Computed values

Ni2Al3 [P-3m1], Cl trapped at a vacancy of Ni, Cl next to 4 Al
functional: r2SCAN
minimum Cl-Al distance: 2.12 Å
distance from Cl to the nearest ideal Ni lattice site (vacant): 0.69 Å